Computed values

the elementary step *Mo(CH₃C(CH₂)(CH₃)N)((CH₃)₃CN) → *Mo((CH₃)₃CN) + *CH₃C(CH₂)(CH₃)N over Mo(111) was studied in RPBE//rev-vdW-DF2, where its activation barrier from the adsorbed reactant equals 1.29 eV.
Within optB88-vdW//rev-vdW-DF2, *CH₃CHCH₂ → *CH₂CHCH₂ + *H on CH₃C*-precovered Rh(111), 4.0 CH₃C* nm⁻² (cell cross-section 1.01 nm^2) (remark: the same calculation in rev-vdW-DF2 missed its lab check on clean surfaces' barriers) is found to have an activation barrier from the adsorbed reactant of 0.49 eV, a reverse activation barrier from the separately adsorbed products of 0.88 eV and an energy of the transition state less that on the clean surface, both relative to the gas of 0.21 eV.
the reaction Ru(dmbd)(CO)3* → Ru(CO)3* + dmbd* on Ru(0001) precovered with 5.0 O per nm² (1.59 nm² cell, dmbd: 2,3-dimethylbutadiene) was studied in RPBE//rev-vdW-DF2 (remark: the layer rearranges into a higher form than its reference, and a lower one may exist; a lower path may have been missed; only an estimate, as no saddle converged; further bonds break past the saddle), where its activation barrier from the adsorbed reactant equals 2.64 eV and its energy of the transition state relative to the gas-phase reactant equals 2.41 eV.
Within RPBE//rev-vdW-DF2, the reaction Ir(EtCp)(chd)* → Ir(cyclo[CH2CHCHCHCHCH])(EtCp)* + H* on Ir(211) (chd: 1,3-cyclohexadiene) (remark: DFT didn't follow the whole path) is found to have an activation barrier from the adsorbed reactant of 0.12 eV and an energy of the transition state relative to the gas-phase reactant of -1.80 eV.
Within optB88-vdW//rev-vdW-DF2, the reaction cyclo[CH(SiCl)CHCHCHCH]* → cyclo[CH(Si)CHCHCHCH]* + Cl* on Si-terminated ZrSi2(021) (axes c < a < b) (remark: the same calculation in rev-vdW-DF2 missed its lab check) is found to have an activation barrier from the adsorbed reactant of 0.34 eV.
the reaction cyclo[C(CH2CH3)(Si)CHCHCHCH]* → (EtCp)* + Si* on Si-terminated CoSi2(111) was studied in r2SCAN+rVV10//rev-vdW-DF2 (remark: the same calculation in rev-vdW-DF2 missed its lab check), where its activation barrier from the adsorbed reactant equals 0.89 eV.
Within rev-vdW-DF2, the reaction CH2CH* → CH2* + CH* on Si/Ti-terminated C54-TiSi2(131) (axes a < b < c) (remark: this method missed its lab check) is found to have an activation barrier from the adsorbed reactant of 1.23 eV.
the surface reaction CH₂CNHC_ads → CH₂CNC_ads + H_ads on single-crystal Co(0001) was studied in RPBE//rev-vdW-DF2, where its activation barrier from the adsorbed reactant equals 1.20 eV.